Within PBEsol ΔSCF on r2SCAN+rVV10 geometries, a surface Mo atom (bonded to 10 Mo, and to F and Ta of the adsorbate; level with the adsorbate-free surface's top heavy atom) beside intact adsorbed TaF5 on pristine Mo(110) (coverage 0.89 per nm²) (remark: its lab check passed, but had no case like this; partly dissociated, with a bond stretched by over 18%) is found to have a Mo 3d5/2 core-level binding energy relative to E_F (calibrated against one experimental peak) of 227.64 eV and a Mo 3d5/2 chemical shift referenced to the substrate's own Mo 3d5/2 line of -0.26 eV.